low-density a-InGaZnO₄ (ρ = 5.24 g/cm³), Ga atom (bonded to 4 O; 3.56 Å from the defect) at an O vacancy holding one H (charge -1; as H on metal; the missing O was bonded to 1 Ga and 2 Zn; nearest metals Zn at 1.6 Å, Ga at 1.7 Å, Zn at 2.1 Å, Zn at 2.8 Å and Zn at 3.7 Å) by r2SCAN (remark: not checked against measurements; a learned potential made the glass; it may ionize in a larger cell; metals trap two of the electrons, and in HSE06 such forms are almost never as stable as charge +1; without the cell's charged background, about 0.2 eV higher per unit of positive charge; with the core hole its sign may differ) => initial-state Ga 1s binding-energy shift (relative to its element's mean in the defect-free film) 0.00 eV, initial-state Ga 1s binding-energy shift (relative to the same atom without the defect) -0.05 eV